First-principles data

Task: estimate the r²SCAN result for YMgGa (P-62m).
Answer: exothermicity of the reaction with Mg(s) 0.00 eV per Mg atom and relative mass increase Δm/m_0 for the first Mg uptake step 0.0 %

Q: What does r2SCAN+rVV10 give for Dy3FeGe3 (C2/m) (remark: the crystal is unstable)?
A: The exothermicity of the reaction with Mg(s) is 0.63 eV per Mg atom.